| Compound | Space group | Case | Method | Remark | Result |
|---|---|---|---|---|---|
| InAl3P4 | P-43m | Sr on In's site, an ordered alloy | DD-RSH-CAM | a charge may not be stable; this method missed its lab check | E(3+/2+) - E_VBM 0.09 eV; E_CBM - E(3+/2+) 2.46 eV |
| interstitial Ag in organosilicate glass (SiCOH) with a methyl-to-Si ratio of 1 | - | averaged over the lowest-energy site in each cell | DD-PBE0 on r2SCAN geometries | not checked against measurements; the glass is a bond-switching model | E(+/0) - E_VBM 5.71 eV; E(0/-) - E_VBM 6.88 eV |
| gallium nitride | - | boron-on-gallium substitution adjacent to a cadmium-on-gallium substitution, global-minimum configuration found for each charge state | HSEsol | not checked against measurements | E(0/-) - E_VBM 0.59 eV; pressure dependence of the (0/-1) level above E_V, d(E_T − E_V)/dP -2 meV/GPa; d[E_C − ε(0/-1)]/dP 39 meV/GPa |
| 3C-silicon carbide | F-43m, no. 216 | manganese-on-silicon substitution, total spin moment of 2 μB in the +1 charge state and 3 μB in the 0 charge state | DD-r2SCAN | - | E(+/0) - E_VBM 1.31 eV; E_CBM - E(+/0) 1.30 eV |
| gallium arsenide | - | arsenic-on-gallium antisite adjacent to a magnesium-on-gallium substitution, global-minimum configuration found for each charge state | r²SCAN | - | E(+/0) - E_VBM 0.42 eV; pressure dependence of the (+1/0) level above E_V, d(E_T − E_V)/dP 15 meV/GPa; d[E_C − ε(+1/0)]/dP 96 meV/GPa |
| rutile SnO2 | P42/mnm | Sr on Sn's site | HSE06 | a charge may not be stable; the host's gap may be too narrow | E(2+/+) - E_VBM 0.28 eV; E_CBM - E(2+/+) 2.58 eV; E(+/0) - E_VBM 0.80 eV; E_CBM - E(+/0) 2.06 eV; E(0/-) - E_VBM 0.83 eV; E_CBM - E(0/-) 2.03 eV |
| Al8SbAs7 | F-43m | Sr on Al's site, an ordered alloy, on the 16e site with 4 As neighbours at a mean 2.48 Å | r2SCAN with HSE06 band edges + a polaron self-interaction correction | may be too deep; this method missed its lab check | E(0/-) - E_VBM 0.48 eV; E_CBM - E(0/-) 1.17 eV |
| B-Ta2O5 | C2/c | As on O's site, on the 8f site with 2 Ta neighbours at a mean 1.92 Å | DD-RSH-CAM | an unsure finite-size correction; this method missed its lab check | E(7+/5+) - E_VBM 2.64 eV; E_CBM - E(7+/5+) 3.00 eV |
| luzonite-type Ga3AlAs4 | - | phosphorus-on-aluminum substitution, atomically ordered alloy | r2SCAN with HSE06 band edges | - | E(2+/+) - E_VBM 0.72 eV; E_CBM - E(2+/+) 0.96 eV; E(+/0) - E_VBM 1.03 eV; E_CBM - E(+/0) 0.64 eV |
| monoclinic InAl7N8 | Cm, no. 8 | gold-on-indium substitution, atomically ordered alloy | DD-RSH-CAM | spin-orbit coupling matters here, and is left out; less sure for a partly filled d or f shell; a charge may not be stable | E(2+/+) - E_VBM 0.20 eV; E_CBM - E(2+/+) 5.02 eV |
| zinc-blende ZnS | F-43m, no. 216 | germanium-on-zinc substitution, total spin moment of 0 μB in the +2 charge state and 1 μB in the +1 charge state | HSE06 | - | E(2+/+) - E_VBM 1.67 eV; E_CBM - E(2+/+) 1.71 eV |
| Si2CN4 | Aea2 | Pb on C's site | HSE06 | spin-orbit coupling matters here, and is left out; a charge may not be stable; the carriers may be the host's own; the host's gap may be too narrow | E(2-/3-) - E_VBM 5.74 eV; E_CBM - E(2-/3-) 0.04 eV |
| wurtzite beryllium oxide | - | silver-on-beryllium substitution | G0W0@r2SCAN + r2SCAN relaxation energies | less sure for a partly filled d or f shell; an unsure finite-size correction; the host's gap may be too narrow; not converged with the cell's size; not checked against measurements | E(-/3-) - E_VBM 10.03 eV |
| an adatom of F on free-standing monolayer MoS2 (2H) under 2% biaxial tension | - | - | HSE06 | such values missed their lab check | E(+/0) - E_VBM 0.88 eV; E_CBM - E(+/0) 0.87 eV; charge-state transition energy E(+1/0) on the absolute vacuum scale -5.40 eV; E(0/-) - E_VBM 1.39 eV; E_CBM - E(0/-) 0.37 eV; charge-state transition energy E(0/-1) on the absolute vacuum scale -4.89 eV |
| monoclinic BiSbTe3 | P2/m, no. 10 | platinum-on-bismuth substitution, atomically ordered alloy | G0W0@r2SCAN + r2SCAN+rVV10 relaxation energies | an unsure finite-size correction; spin-orbit coupling matters here, and is left out; less sure for a partly filled d or f shell; a charge may not be stable; not converged with the cell's size; not checked against measurements | E(+/0) - E_VBM 0.34 eV; E(0/-) - E_VBM 0.38 eV |
| HZO | Cmmm, no. 65 | interstitial cobalt atom | G0W0@r2SCAN + r2SCAN relaxation energies | a lower state may be missing; less sure for a partly filled d or f shell; an unsure finite-size correction; the host's gap may be too narrow; not converged with the cell's size; not checked against measurements | E(4+/3+) - E_VBM 0.44 eV |
| interstitial C inside the layer in free-standing monolayer 2H-MoTe2 | - | - | dielectric-dependent range-separated hybrid r2SCAN | a charge is only barely stable; such values missed their lab check | E(2+/+) - E_VBM 0.10 eV; E_CBM - E(2+/+) 1.80 eV; charge-state transition energy E(+2/+1) on the absolute vacuum scale -5.29 eV |
| α-arsenic telluride | C2/m, no. 12 | interstitial silver atom | DD-RSH-CAM + a hydrogenic model with r2SCAN's band mass | a lower state may be missing; spin-orbit coupling matters here, and is left out; less sure for a partly filled d or f shell; this method missed its lab check | E(+/0) - E_VBM 0.61 eV; E_CBM - E(+/0) 0.00 eV |
| Rh interstitial in a-Ga2O3 | - | averaged over the lowest-energy site in each cell | HSE06 on r2SCAN geometries | not checked against measurements; a learned potential made the glass | E(3+/2+) - E_VBM 1.59 eV; E(2+/+) - E_VBM 2.54 eV |
| monoclinic gallium oxide | - | fluorine-on-oxygen substitution adjacent to an iron-on-gallium substitution, global-minimum configuration found for each charge state | HSE06 | not checked against measurements | E(+/0) - E_VBM 3.01 eV; pressure dependence of the (+1/0) level above E_V, d(E_T − E_V)/dP 15 meV/GPa; d[E_C − ε(+1/0)]/dP 31 meV/GPa |
| monoclinic zirconia | - | niobium-on-zirconium substitution adjacent to a silicon-on-zirconium substitution, global-minimum configuration found for each charge state | HSE06 | its two charges lie on unlike sites or axes; not checked against measurements | E(+/0) - E_VBM 4.09 eV; pressure dependence of the (+1/0) level above E_V, d(E_T − E_V)/dP 23 meV/GPa; d[E_C − ε(+1/0)]/dP -26 meV/GPa |
| free-standing 2H-MoSe2 monolayer with an adsorbed Zr atom | - | - | r2SCAN+rVV10 + SOC | the same atoms are lower as another defect; such values missed their lab check | E(+/0) - E_VBM 0.82 eV; E_CBM - E(+/0) 0.64 eV; charge-state transition energy E(+1/0) on the absolute vacuum scale -4.66 eV; E(0/-) - E_VBM 1.67 eV; E_CBM - E(0/-) -0.21 eV; charge-state transition energy E(0/-1) on the absolute vacuum scale -3.81 eV |
| gallium phosphide | - | tantalum-on-gallium substitution, total spin moment of 2 μB in the 0 charge state and 1 μB in the -1 charge state | HSE06 | the spin is unsure | E(0/-) - E_VBM 2.19 eV; E_CBM - E(0/-) 0.07 eV |
| alpha-quartz GeO2 | P3121 | interstitial Pt | r2SCAN with HSE06 band edges | a lower state may be missing; spin-orbit coupling matters here, and is left out; less sure for a partly filled d or f shell; an unsure finite-size correction; the host's gap may be too narrow | E(3+/2+) - E_VBM 1.06 eV; E_CBM - E(3+/2+) 4.42 eV |
| rutile (titanium dioxide) | - | interstitial nitrogen atom | r2SCAN with HSE06 band edges | a lower state may be missing; a charge may not be stable; an unsure finite-size correction; the host's gap is unsure | E(5+/3+) - E_VBM 1.21 eV; E_CBM - E(5+/3+) 2.17 eV |
| monoclinic IGZO | P2/m, no. 10 | magnesium-on-zinc substitution adjacent to a nitrogen-on-oxygen substitution, cations ordered, O site, first shell of 2 Ga + 2 Zn with mean distance 1.99 Å, m_tot = 1 μB at q = +2 and 0 μB at q = +1, metastable (not lowest-energy) state at q = +1 | DD-r2SCAN | one charge is never the lowest (negative U); the pair isn't bound at some charges | E(2+/+) - E_VBM 2.07 eV; E_CBM - E(2+/+) 2.01 eV |
| t-tellurium | - | interstitial iron atom | r2SCAN+rVV10 with HSE06 band edges | an unsure finite-size correction; a lower state may be missing; spin-orbit coupling matters here, and is left out; less sure for a partly filled d or f shell; a charge may not be stable; this method missed its lab check | E(2+/+) - E_VBM 0.08 eV; E_CBM - E(2+/+) 0.53 eV |
| diamond cubic Si | Fd-3m | Au on Si's site next to B on Si's site, net spin 2 μB at charge 0 and 3 μB at charge -1 | DD-r2SCAN | the spin is unsure; the pair isn't bound at some charges | E(0/-) - E_VBM 0.54 eV; E_CBM - E(0/-) 0.61 eV |
| cubic boron arsenide | F-43m, no. 216 | bismuth-on-boron substitution, global-minimum configuration found for each charge state | DD-r2SCAN | not checked against measurements | E(2+/+) - E_VBM 0.54 eV; pressure dependence of the (+2/+1) level above E_V, d(E_T − E_V)/dP 1 meV/GPa; d[E_C − ε(+2/+1)]/dP -7 meV/GPa |
| cubic Mg3CdTe4 | P-43m, no. 215 | interstitial tantalum atom, atomically ordered alloy | r2SCAN+rVV10 with HSE06 band edges | a lower state may be missing; spin-orbit coupling matters here, and is left out; less sure for a partly filled d or f shell; a charge may not be stable; the host's gap may be too narrow | E(+/0) - E_VBM 2.48 eV; E_CBM - E(+/0) 0.27 eV; E(0/-) - E_VBM 2.57 eV; E_CBM - E(0/-) 0.18 eV |
| ferroelectric lithium niobate | R3c, no. 161 | potassium-on-niobium substitution | r2SCAN with HSE06 band edges | the host's gap is unsure; the carriers probably lie mostly on the host's atoms | E(2-/4-) - E_VBM 2.19 eV; E_CBM - E(2-/4-) 2.84 eV |
| alpha-alumina | R-3c, no. 167 | interstitial nitrogen atom, N↑ − N↓ equivalent to 1 μB at q = 0 and 0 μB at q = -1, higher-lying local minimum at q = -1 | r²SCAN | this method missed its lab check | E(0/-) - E_VBM 3.19 eV; E_CBM - E(0/-) 3.96 eV |